| Formula | Symmetry | System | measured | Functional | Result |
|---|---|---|---|---|---|
| CdMg₂S₃SeZn | P4/mmm | - | - | AM05 | average DOS within approximately ±0.4 eV of the Fermi level 0.094 states/eV per atom; isotropic shear modulus μ (Hill approximation) 46.12 GPa; E_Hill 115.0 GPa; elastic modulus C11 145.1 GPa; elastic modulus C12 39.72 GPa; elastic modulus C13 40.07 GPa |
| Sr2Au3Ga6 | P-62m | - | - | AM05 | average DOS within approximately ±0.4 eV of the Fermi level 0.393 states/eV per atom |
| magnesium zirconium oxide (MgZrO₃) | R3̄ | (112̄0)-oriented surface, 10.7 Å film | - | DFT (r2SCAN) | ionization potential (IP) 6.6 eV |
| CaO₄Sb (100) | P1̄ | 15.4 Å film | - | hybrid DFT (HSE06) | γ_surf 1.2 J m-2 |
| AlGa₂N₂P | Imm2 | - | - | DFT (r2SCAN) | effective mass of electrons 0.18 m_0 |
| Nb-Pd compound Nb₂Pd | I4/mcm | (101)-oriented surface, 4.0 Å film | - | DFT (PBEsol) | average DOS within approximately ±0.2 eV of the Fermi level 0.933 states/eV per atom |
| zinc blende CdSe | - | substitutional Ca on the Cd site (Ca_Cd), 1 in 16 | undoped CdSe (sphalerite, F-43m): band gap = 1.7 eV (300 K, direct) | ωB97X | calculated widest band gap in the vicinity of the Fermi level 5.583 eV; calculated E_LUMO − E_HOMO 5.583 eV |
| MgPb₂S₂Se (112̄0) | P3m1 | 10.1 Å film | - | EV93 | CBM depth below vacuum 3.0 eV |